Crystal  Symmetry  System  Functional  d(H–N) at the defect (96-atom host supercell, 1 k-point) [Å]  d(H···N) to the closest acceptor faced by the defect H (96-site supercell, 1 k-point) [Å]
BN (boron nitride)  #216  Hᵢ center, 0 charge state, C_3v configuration  PBEsol at r2SCAN's lattice  1.048  2.051